First-principles data

| compound | case | theory | remark | r(O-H) [angstrom] | r(O-Si) [angstrom] | H···acceptor distance of the hydrogen bond accepted from O [angstrom] | height h above the top non-H atom of the adsorbate-free slab [angstrom] |
|---|---|---|---|---|---|---|---|
| amorphous SiO2 with 4.1 OH per nm² | O atom (in C7H9O2Si; bonded to H and Si; accepting an H bond from O) of the adsorbed product of the step O-SiPh(OMe)2* + H2O → O-SiPh(OH)(OMe)* + MeOH (earlier: SiPh(OMe)3 binds at O-H and loses OMe as MeOH), coverage 0.69 per nm² | r2SCAN+rVV10 | one small patch, and a learned potential made the glass; the surface is metastable, as it has a lower form; the product may have lower forms | 0.96 | 1.65 | 1.82 | 1.0 |